* a free-standing (001) film of 6 cation layers cut from polar orthorhombic (Pca21) HfO2, polar axis c, 1×2 cell, with 2 × (OH⁻ added on the positive face and H⁺ added on the negative face), doped with 2 In for Hf and 1 O vacancy per 52 Å² cell, dopants in the middle layers: r2SCAN+rVV10 (remark: not checked against measurements) solution energy (taking up bixbyite In2O3 and giving off monoclinic HfO2) 0.166 eV per In